At the r2SCAN molecular dynamics level, the recoil ejection of HfBr from the surface of (-111) surface of monoclinic HfO2, originally clean, then Br-substituted (O replaced by 2 Br, 3.1 per nm²) (27.44 eV recoil along the outward surface normal applied to HfBr as a unit, bridging ligands included, 4 Hf-O, 1 Hf-Br and 1 Br-Hf surface bonds, Hf 2.50 Å beneath the topmost atom, 1.31 nm² supercell, T = 0 K, single MD trajectory, fragment taken as the kicked atoms with any ligands carried along, less any that detached) shows a sphere-integrated spin magnetization of the escaping fragment at 275.31 fs of 0.06 μ_B.